When NbMoW5 (No. 8) is calculated with PET-MAD-S 1.6 (machine-learned potential), the enthalpy of mixing ΔH_mix from the R-3m end members NbMo6 and NbW6 is 1.251 meV per atom.